Simulation summary

| formula | symmetry | case | method | change of the net moment by a vacancy [μB] |
|---|---|---|---|---|
| tetragonal tungsten bronze Ba₃Ta₅O₁₅ | - | neutral oxygen vacancy | DFT (r2SCAN) | 0.00 |
| La₄RhSn₄ | C2/m | neutral tin vacancy | DFT (r2SCAN) | 0.50 |
| CuGeSi3As3 | Pmn21 | neutral Cu vacancy | DFT (r2SCAN) | 0.00 |
| MnPd₄ | I4/m | neutral manganese vacancy | DFT (r2SCAN) | 6.52 |
| CaHf₈Zr₁₂Nb₆N₂₇ | Fm3̄m | neutral nitrogen vacancy | DFT-PBEsol | 0.00 |
| Au4Ga3Sn3 | P3m1 | neutral Sn vacancy | DFT (r2SCAN) | 0.00 |
| FeHfN₂ | P3m1 | neutral nitrogen vacancy | DFT (r2SCAN) | -1 |
| Cd2Zn2PSe2Br | P2221 | neutral Cd vacancy | r2SCANh | 0.00 |
| BaPdS | Cmcm | neutral sulfur vacancy | DFT (r2SCAN) | 0.00 |
| MgHgIn4Se8 | Pm | neutral In vacancy | r2SCAN+rVV10 | 0.00 |
| Sc₉Co₄Ga₃ | P4/mmm | neutral scandium vacancy | DFT (r2SCAN) | 2.17 |
| Bi₂SeS₂ | R3̄m | neutral bismuth vacancy | r2SCAN+rVV10 | 1 |
| Sc3GaO6 | R-3 | neutral O vacancy | DFT (r2SCAN) | 0.00 |
| Ag3AsSe4 | I-42m | neutral Ag vacancy | DFT (r2SCAN) | 0.00 |
| AgMgZnAlTe₄ | Pc | neutral tellurium vacancy | r2SCAN+rVV10 | 0.00 |
| Th₃Sc₃Zr₄Pt₇Au₃Pb₇Sn₃ | R3m | neutral gold vacancy | r2SCAN+rVV10 | 0.00 |
| Ba₄Bi₂Te | I4̄2d | neutral tellurium vacancy | r2SCAN+rVV10 | 0.00 |
| K₁₂BaY₁₃SbS₂₅ | R3 | neutral sulfur vacancy | DFT (r2SCAN) | 0.00 |
| Li₂HfN₂ | P6₃/mmc | neutral nitrogen vacancy | DFT-PBEsol | 0.91 |
| KNbTeO₆ | P312 | neutral oxygen vacancy | DFT (r2SCAN) | 0.00 |
| BiAsO₃ | P2₁/c | neutral bismuth vacancy | r2SCAN+rVV10 | 1 |
| Ba₂PdH₄ | P1 | neutral barium vacancy | r2SCAN+rVV10 | 0.00 |
| SnTa₂TeO₁₀ | P1 | neutral oxygen vacancy | DFT (r2SCAN) | 0.00 |
| lithium indium sulfide | Pna2₁ | neutral indium vacancy | r2SCAN+rVV10 | 1 |
| Mn₂GaO₆ | P4₂/mnm | neutral oxygen vacancy | DFT (r2SCAN) | 0.77 |
| Al2VO4 | P4122 | neutral V vacancy | DFT (r2SCAN) | 1.55 |
| ThMo6Se6S2 | R-3 | neutral Se vacancy | r2SCAN+rVV10 | 0.00 |
| molybdenum sulfide selenide | P3m1 | neutral molybdenum vacancy | r2SCAN+rVV10 | 0.00 |
| Ca₃LaAsTe₂Se | R3m | neutral selenium vacancy | r2SCAN+rVV10 | 0.00 |
| Na₂Mo₃Te₄ | P1̄ | neutral tellurium vacancy | DFT (r2SCAN) | 0.00 |
| Y₂Sn₃S₆ | C2/m | neutral sulfur vacancy | HSE06+D3 | 0.00 |
| Li₁₃Zn₁₁N₁₂ | P1 | neutral nitrogen vacancy | DFT (r2SCAN) | 0.00 |